Simulation summary

Q: What does RPA@PBEsol give for orthorhombic scandium nickel carbide (ScNiC$_2$) in Amm2 (remark: doubtful: it includes the strain energy of another functional's geometry)?
A: The E$_f$ is -0.34 eV/atom.